Calculations on the (O_i + H_i) complex in monoclinic indium gallium zinc oxide [No. 10] (Ga and Zn ordered in rows, charge -1, C1 but nearly Cs symmetry, local vibrational mode: the 2nd highest of 4 found about its light atoms, a bend or wag of H across its bond to O) with r2SCAN (remark: the defect has a further local mode, which wasn't calculated) yield an isotope shift of the harmonic wavenumber (¹⁸O in place of ¹⁶O at the defect's O) of -5.9 cm-1 and an isotope shift of the harmonic wavenumber (¹⁸O in place of ¹⁶O at an O 2.36 Å from the defect's O) of -1.5 cm-1.
Calculations on the band of the Mo-Cl stretch of Cl bonded to Mo (mixed with the skeletal bend at Si bonded to four O; skeletal bend at Mo bonded to four Cl and two O; 2 modes per cell) at the reacting site before the step O-H* + O-MoCl4* → (O)2MoCl3* + HCl (earlier: MoCl5 binds at O-H and loses Cl as HCl) on SiO2 (amorphous, surface OH: 4.1 nm⁻²) (1.5 nm² cell) with r²SCAN+rVV10 (remark: such values missed their lab check in r2SCAN+rVV10; one small patch, and a learned potential made the glass; less sure, as it couples to atoms that were held) yield a harmonic wavenumber of the band's lowest mode of 414 cm-1 and a harmonic wavenumber of the band's highest mode of 426 cm-1.